DFT results

Within PET-MAD-S 1.6 (machine-learned potential), Zr3Ta2Al in Cmmm, No. 65 (remark: doubtful: the cell and its end members may not have kept one structure) is found to have an excess enthalpy over a mechanical mixture of Cmmm Ta5Al and Cmmm Zr5Al of 95.04 meV per atom.